DFT results

Ta impurity at the fcc Cu Σ9 (221)[1-10] symmetric tilt GB, with 1.3 solute atoms per square nanometre / RPBE (remark: the same calculation in r2SCAN missed its lab check) / minimum segregation energy over all sites, relative to the most stable bulk Cu site (negative if bound) -0.18 eV